DFT results

* OH-terminated amorphous SiO₂ (4.1 OH nm⁻²), isopropoxodimethylaluminium adsorbed, 1.45 nm² cell, gas at 10 Pa: transition-state theory on r2SCAN+rVV10 (remark: not checked against measurements; one patch of a glass that a learned potential made; the reference surface relaxed to a lower form; the slab has a lower form) log10 θ_eq of the intact molecule at 250 °C, neglecting reactions -0.1
* bare W(110), WCl5 adsorbed on a full inhibitor layer of acetylacetone (enol) (bound by Hacac → C5H7O2* + ½ H2; 2.7 per nm²), 1.48 nm² cell, gas at 10 Pa: transition-state theory on rev-vdW-DF2//r2SCAN+rVV10 (remark: not checked against measurements; the adsorbed precursor is ionized, so this holds only at about one per cell; with estimated vibrations) log10 θ_eq of the intact molecule at 400 °C, neglecting reactions -7.5
* bare Ru(0001) surface, HfCl4 adsorbed on a full inhibitor layer of CF3COOH (bound by CF3COOH → C2O2F3* + ½ H2; 6.3 per nm²), 1.57 nm² cell, gas at 10 Pa: transition-state theory on rev-vdW-DF2//r2SCAN+rVV10 (remark: not checked against measurements; with estimated vibrations) log10 θ_eq of the intact molecule at 250 °C, neglecting reactions -10.9
* unpassivated a-Al₂O₃ slab without adsorbates, HfCl4 adsorbed on a full inhibitor layer of (dimethylamino)trimethylsilane (bound by SiMe3(NMe2) → SiC4H12N* + CH3*; 0.9 per nm²), 1.11 nm² cell, gas at 10 Pa: transition-state theory on HSE06-D3(BJ)//r2SCAN+rVV10 (remark: not checked against measurements; one patch of a glass that a learned potential made; with estimated vibrations) log10 θ_eq of the intact molecule at 250 °C, neglecting reactions 0.0
* clean TiN (100) facet, bis(ethylcyclopentadienyl)ruthenium adsorbed on a full inhibitor layer of aniline (bound by aniline → C6H6N* + ½ H2; 4.5 per nm²), less one molecule per cell,, 1.78 nm² cell, gas at 10 Pa: transition-state theory on optB88-vdW//r2SCAN+rVV10 (remark: not checked against measurements; its electronic state is in doubt; with estimated vibrations) log10 θ_eq of the intact molecule at 250 °C, neglecting reactions -5.0
* amorphous Si3N4 with 4.3 NH2 and 4.3 NH per nm², bis(tert-butylimido)bis(dimethylamido)molybdenum adsorbed on a full inhibitor layer of acetic acid (bound by AcOH + NH2* → C2H3O2* + NH3; 4.3 per nm²), less one molecule per cell,, 1.16 nm² cell, gas at 10 Pa: transition-state theory on HSE06-D3(BJ)//r2SCAN+rVV10 (remark: not checked against measurements; one patch of a glass that a learned potential made; the slab has a lower form; with estimated vibrations) log10 θ_eq of the intact molecule at 250 °C, neglecting reactions -6.8
* bare Cu(111), tetrakis(ethylmethylamido)hafnium adsorbed on a full inhibitor layer of butylphosphonic acid (bound by BuPO3H2 → PC4H10O3* + ½ H2; 5.4 per nm²), less one molecule per cell,, 1.48 nm² cell, gas at 10 Pa: transition-state theory on rev-vdW-DF2//r2SCAN+rVV10 (remark: not checked against measurements; the reference layer relaxed to a lower form; with estimated vibrations) log10 θ_eq of the intact molecule at 250 °C, neglecting reactions -12.2
* bare Mo(110) surface, trichloro(cyclopentadienyl)hafnium adsorbed, 1.12 nm² cell, gas at 10 Pa: transition-state theory on optB88-vdW//r2SCAN+rVV10 (remark: not checked against measurements; the adsorbed molecule has a nearly broken bond) log10 θ_eq of the intact molecule at 250 °C, neglecting reactions 0.0